According to r2SCAN meta-GGA, a Zn atom (bonded to 4 O; 3.35 Å from the defect) at an O vacancy holding one H (charge +1; as H on metal; the missing O was bonded to 2 In and 1 Zn; nearest metals Zn at 2.1 Å, In at 2.1 Å, In at 2.1 Å, Ga at 3.0 Å and Zn at 3.5 Å) in non-crystalline InGaZnO4 formed by cooling at 3 kelvin per picosecond (remark: such values missed their lab check; a learned potential made the glass) has a quadrupole coupling C_Q of ⁶⁷Zn of -22.9 MHz and a field-gradient asymmetry η of 0.79. At the r2SCAN meta-GGA level, a Zn atom (bonded to 4 O; 3.78 Å from the defect) at an O vacancy holding one H (charge -1; as H on metal; the missing O was bonded to 1 In, 2 Ga and 1 Zn; nearest metals Ga at 1.6 Å, In at 1.8 Å, Ga at 2.1 Å, Zn at 2.6 Å and Zn at 3.6 Å) in amorphous 1:2:1 indium-gallium-zinc oxide (remark: such values missed their lab check; a learned potential made the glass; metals trap two of the electrons, and in HSE06 such forms are almost never as stable as charge +1) shows a quadrupole coupling C_Q of ⁶⁷Zn of -22.9 MHz and a field-gradient asymmetry η of 0.44. At the r2SCAN meta-GGA level, a Zn atom (bonded to 5 O; to 4 O without the defect; 2.98 Å from the defect) at an O vacancy holding one H (charge +1; as H on metal; the missing O was bonded to 3 In and 1 Zn; nearest metals Zn at 1.6 Å, In at 2.1 Å, In at 2.6 Å, Zn at 3.0 Å and In at 3.0 Å) in amorphous 5:1:3 indium-gallium-zinc oxide (remark: such values missed their lab check; a learned potential made the glass) shows a quadrupole coupling C_Q of ⁶⁷Zn of 16.4 MHz and a field-gradient asymmetry η of 0.34. According to HSE06 on r²SCAN geometries, a Zn atom (bonded to 4 O; 3.77 Å from the defect) at an O vacancy (charge +2; the missing O was bonded to 1 Ga and 2 Zn; nearest metals Zn at 1.9 Å, Zn at 2.1 Å, Ga at 2.6 Å, Ga at 3.1 Å and Zn at 3.2 Å) in amorphous 1:1:2 indium-gallium-zinc oxide (remark: such values missed their lab check; a learned potential made the glass) has a quadrupole coupling C_Q of ⁶⁷Zn of 28.2 MHz. According to r²SCAN with semicore states, a Zn atom (bonded to 4 O at 1.94 to 1.98 Å) in gallium zinc oxide (amorphous, 1 Ga per 2 Zn) (non-defective cell, melt-quench realization 2) (remark: such values missed their lab check; a learned potential made the glass) has a quadrupole coupling C_Q of ⁶⁷Zn of -23.4 MHz. According to HSE06 on r²SCAN geometries, a Zn atom (bonded to 3 O; to 4 O without the defect; 1.81 Å from the defect) at an O vacancy holding one H (charge -1; as H on metal; the missing O was bonded to 1 Ga and 2 Zn; nearest metals Ga at 1.5 Å, Zn at 1.7 Å, Zn at 1.8 Å, Zn at 2.7 Å and Ga at 3.3 Å) in amorphous 1:3:6 indium-gallium-zinc oxide (remark: such values missed their lab check; a learned potential made the glass; metals trap two of the electrons, and in HSE06 such forms are almost never as stable as charge +1) has a quadrupole coupling C_Q of ⁶⁷Zn of -35.4 MHz. At the LAK on r²SCAN geometries level, a Zn atom (bonded to 4 O; 3.38 Å from the defect) at an O vacancy (charge +2; the missing O was bonded to 1 In and 3 Zn; nearest metals Zn at 2.0 Å, Zn at 2.2 Å, Zn at 2.5 Å, In at 2.6 Å and Zn at 3.4 Å) in amorphous In-Zn oxide (In:Zn = 1:1) (remark: such values missed their lab check; a learned potential made the glass) shows a quadrupole coupling C_Q of ⁶⁷Zn of -27.8 MHz. According to LAK on r²SCAN geometries, a Zn atom (bonded to 4 O and 1 H; to 4 O without the defect; 2.04 Å from the defect) at an O vacancy holding two H (charge 0; as two H on metals; the missing O was bonded to 1 In and 2 Zn; nearest metals Zn at 2.2 Å, In at 2.2 Å, Zn at 2.4 Å, In at 2.9 Å and Zn at 3.2 Å) in amorphous 2:1:3 indium-gallium-zinc oxide (remark: such values missed their lab check; a learned potential made the glass; the sign means little, as η is near 1) has a quadrupole coupling C_Q of ⁶⁷Zn of 15.9 MHz. According to HSE06 on r²SCAN geometries, a Zn atom (bonded to 4 O; 3.39 Å from the defect) at interstitial H (charge -1; as a hydroxyl; nearest metals Zn at 2.3 Å, Zn at 2.3 Å, In at 2.5 Å, Zn at 2.6 Å and Zn at 2.6 Å) in indium zinc oxide (amorphous, 1 In per 5 Zn) (remark: such values missed their lab check; a learned potential made the glass; it may ionize in a larger cell; metals trap two of the electrons, and in HSE06 such forms are almost never as stable as charge +1; includes a lasting rearrangement of the glass; the sign means little, as η is near 1) has a quadrupole coupling C_Q of ⁶⁷Zn of -37.6 MHz. At the LAK on r²SCAN geometries level, a Zn atom (bonded to 4 O; 3.64 Å from the defect) at an O vacancy holding one H (charge +1; as H on metal; the missing O was bonded to 3 In and 1 Zn; nearest metals Zn at 1.8 Å, In at 2.1 Å, In at 2.5 Å, In at 2.6 Å and Zn at 3.6 Å) in amorphous In-Ga-Zn oxide (In:Ga:Zn = 3:1:2) (remark: such values missed their lab check; a learned potential made the glass) shows a quadrupole coupling C_Q of ⁶⁷Zn of -30.6 MHz. At the HSE06 on r²SCAN geometries level, a Zn atom (bonded to 5 O; to 4 O without the defect; 3.84 Å from the defect) at interstitial H (charge +1; as a hydroxyl; nearest metals In at 2.5 Å, Ga at 2.7 Å, In at 2.7 Å, In at 2.9 Å and Ga at 2.9 Å) in amorphous In-Ga-Zn oxide (In:Ga:Zn = 2:1:2) (remark: such values missed their lab check; a learned potential made the glass) shows a quadrupole coupling C_Q of ⁶⁷Zn of 16.9 MHz. At the r2SCAN meta-GGA level, a Zn atom (neighbours O at 1.88, 1.94, 2.01 and 2.03 Å; nearest metal In at 2.92 Å; 2.66 Å from the defect) at interstitial H (charge +1; as a hydroxyl; nearest metals Ga at 2.3 Å, Ga at 2.4 Å, Ga at 2.6 Å, Zn at 2.7 Å and In at 2.7 Å) in amorphous 2:2:1 indium-gallium-zinc oxide (remark: such values missed their lab check; a learned potential made the glass) shows a quadrupole coupling C_Q of ⁶⁷Zn of -26.3 MHz and a field-gradient asymmetry η of 0.36. According to HSE06 on r²SCAN geometries, a Zn atom (neighbours O at 1.97, 2.01, 2.03 and 2.49 Å; H at 1.66 Å; nearest metal Zn at 3.04 Å; 1.66 Å from the defect) at an O vacancy holding two H (charge 0; as two H on metals; the missing O was bonded to 1 In, 1 Ga and 2 Zn; nearest metals In at 1.9 Å, Ga at 2.0 Å, Zn at 2.1 Å, Zn at 2.2 Å and Zn at 3.6 Å) in amorphous In-Ga-Zn oxide (In:Ga:Zn = 2:1:1) (remark: such values missed their lab check; a learned potential made the glass; the sign means little, as η is near 1) has a quadrupole coupling C_Q of ⁶⁷Zn of -18.6 MHz and a field-gradient asymmetry η of 0.91. At the r2SCAN meta-GGA level, a Zn atom (bonded to 4 O; 3.19 Å from the defect) at an O vacancy holding two H (charge +2; as one H on metal and a hydroxyl; the missing O was bonded to 1 In and 3 Zn; nearest metals Zn at 1.9 Å, Zn at 1.9 Å, In at 2.4 Å, Zn at 2.5 Å and Zn at 3.0 Å) in indium zinc oxide (amorphous, 1 In per 3 Zn) (remark: such values missed their lab check; a learned potential made the glass) shows a quadrupole coupling C_Q of ⁶⁷Zn of -23.8 MHz and a field-gradient asymmetry η of 0.17. At the r2SCAN meta-GGA level, a Zn atom (bonded to 4 O; 2.48 Å from the defect) at an O vacancy holding two H (charge +2; as one H on metal and a hydroxyl; the missing O was bonded to 2 Ga and 2 Zn; nearest metals Ga at 1.8 Å, Zn at 2.2 Å, Ga at 2.3 Å, Zn at 2.5 Å and Ga at 3.2 Å) in amorphous Ga-Zn oxide (Ga:Zn = 5:1) (remark: such values missed their lab check; a learned potential made the glass) shows a quadrupole coupling C_Q of ⁶⁷Zn of -17.0 MHz and a field-gradient asymmetry η of 0.79. According to LAK on r²SCAN geometries, a Zn atom (bonded to 4 O; 3.96 Å from the defect) at an O vacancy (charge +2; the missing O was bonded to 1 In and 3 Zn; nearest metals Zn at 2.0 Å, Zn at 2.0 Å, Zn at 2.3 Å, In at 2.7 Å and In at 3.3 Å) in indium zinc oxide (amorphous, 2 In per 1 Zn) (remark: such values missed their lab check; a learned potential made the glass) has a quadrupole coupling C_Q of ⁶⁷Zn of -22.5 MHz. According to HSE06 on r²SCAN geometries, a Zn atom (bonded to 5 O; to 4 O without the defect; 2.95 Å from the defect) at an O vacancy holding one H (charge +1; as H on metal; the missing O was bonded to 2 In and 2 Zn; nearest metals Zn at 2.0 Å, In at 2.3 Å, Zn at 2.4 Å, In at 2.5 Å and Zn at 2.9 Å) in amorphous 5:1:6 indium-gallium-zinc oxide (remark: such values missed their lab check; a learned potential made the glass) has a quadrupole coupling C_Q of ⁶⁷Zn of 15.2 MHz. At the HSE06 on r²SCAN geometries level, a Zn atom (bonded to 4 O; 2.80 Å from the defect) at an O vacancy holding one H (charge +1; as H on metal; the missing O was bonded to 4 Zn; nearest metals Zn at 1.9 Å, Zn at 2.1 Å, Zn at 2.4 Å, Zn at 2.8 Å and Zn at 2.9 Å) in amorphous In-Ga-Zn oxide (In:Ga:Zn = 1:1:4) (remark: such values missed their lab check; a learned potential made the glass) shows a quadrupole coupling C_Q of ⁶⁷Zn of 17.8 MHz. At the HSE06 on r²SCAN geometries level, a Zn atom (neighbours O at 1.87, 1.90, 1.96 and 2.28 Å; nearest metal Zn at 3.01 Å; 2.19 Å from the defect) at an O vacancy (charge +2; the missing O was bonded to 1 In, 1 Ga and 1 Zn; nearest metals Zn at 2.2 Å, In at 2.2 Å, Ga at 2.3 Å, Zn at 3.3 Å and In at 3.4 Å) in amorphous In-Ga-Zn oxide (In:Ga:Zn = 4:2:3) (remark: such values missed their lab check; a learned potential made the glass) shows a quadrupole coupling C_Q of ⁶⁷Zn of 42.5 MHz and a field-gradient asymmetry η of 0.53. According to HSE06 on r²SCAN geometries, a Zn atom (with a share of the trapped electrons; neighbours O at 1.96 and 2.07 Å; nearest metal Zn at 2.41 Å; 3.46 Å from the defect) at interstitial H (charge -1; as a hydroxyl; nearest metals Zn at 2.5 Å, Zn at 2.5 Å, Zn at 2.6 Å, Zn at 2.6 Å and Zn at 3.1 Å) in gallium zinc oxide (amorphous, 1 Ga per 5 Zn) (remark: such values missed their lab check; a learned potential made the glass; metals trap two of the electrons, and in HSE06 such forms are almost never as stable as charge +1; includes a lasting rearrangement of the glass) has a quadrupole coupling C_Q of ⁶⁷Zn of 40.2 MHz and a field-gradient asymmetry η of 0.55.